Computed values

Compound, System, Method, Remark, Bond dissociation enthalpy at 298 K [kJ/mol]
the gas-phase reaction Ru(CO)4(py) → Ru(CO)3(py) + CO, py: pyridine, ωB97M(2)//PBE0-D3(BJ), this method missed its lab check, 115.2